Compound  System  Theory  Remark  Result
reaction Ru(acac)2(CO)2* → Ru(CH3C(O)CHC(CH2)O)(acac)(CO)2* + H* on Ru(0001) precovered with 15.7 Si per nm²  1.59 nm² cell, acac: acetylacetonate  harmonic transition-state theory on r2SCAN+rVV10//rev-vdW-DF2  the same calculation in rev-vdW-DF2 missed its lab check on clean surfaces' barriers; the search may have missed a lower arrangement of the layer; the barrier may be too low, as DFT didn't follow the whole path  lg(k_fwd/s⁻¹) at 200 °C 8.9; lg(k_fwd/s⁻¹) at 300 °C 9.4; lg(k_fwd/s⁻¹) at 400 °C 9.7; reactive sticking coefficient at 300 °C (log10) -2.0
CH2CNH* dissociation to CHCNH* + H* at the (111) surface of rhodium  -  harmonic transition-state theory on RPBE//rev-vdW-DF2  -  lg(k_fwd/s⁻¹) at 200 °C 6.8; lg(k_fwd/s⁻¹) at 300 °C 8.0; lg(k_fwd/s⁻¹) at 400 °C 8.8; base-10 logarithm of the per-site reverse rate constant in s⁻¹ at 300 °C and unit coverages 7.9; reactive sticking coefficient at 300 °C (log10) -0.3
CHNH* dissociation to HCN* + H* at the (321) surface of molybdenum  -  harmonic transition-state theory on optB88-vdW//rev-vdW-DF2  the same calculation in rev-vdW-DF2 missed its lab check on barriers  lg(k_fwd/s⁻¹) at 200 °C 2.3; lg(k_fwd/s⁻¹) at 300 °C 4.2; lg(k_fwd/s⁻¹) at 400 °C 5.6; base-10 logarithm of the per-site reverse rate constant in s⁻¹ at 300 °C and unit coverages -3.7
CH3CH2C(O)CHCCHC* dissociation to CH3CH2C(O)CHCCC* + H* at the (211) surface of iridium  -  harmonic transition-state theory on r2SCAN+rVV10//rev-vdW-DF2  the same calculation in rev-vdW-DF2 missed its lab check on barriers  lg(k_fwd/s⁻¹) at 200 °C 3.2; lg(k_fwd/s⁻¹) at 300 °C 5.1; lg(k_fwd/s⁻¹) at 400 °C 6.4; base-10 logarithm of the per-site reverse rate constant in s⁻¹ at 300 °C and unit coverages 5.0
reaction Ni(tmeda)(C2H4)Cl* → Ni(tmeda)Cl* + C2H4* on Al/Ni-terminated NiAl(110)  tmeda: tetramethylethylenediamine  harmonic transition-state theory on optB88-vdW//rev-vdW-DF2  the same calculation in rev-vdW-DF2 missed its lab check on barriers; a bond is so stretched that an adsorbate may be little more than its pieces; only an estimate, as no saddle converged  lg(k_fwd/s⁻¹) at 200 °C 13.0; lg(k_fwd/s⁻¹) at 300 °C 13.1; lg(k_fwd/s⁻¹) at 400 °C 13.1
the reaction CNH* → NH* + C* on Si-terminated ZrSi2(021) (axes c < a < b)  -  harmonic transition-state theory on RPBE//rev-vdW-DF2  -  lg(k_fwd/s⁻¹) at 200 °C 4.6; lg(k_fwd/s⁻¹) at 300 °C 6.1; lg(k_fwd/s⁻¹) at 400 °C 7.2; base-10 logarithm of the per-site reverse rate constant in s⁻¹ at 300 °C and unit coverages -6.7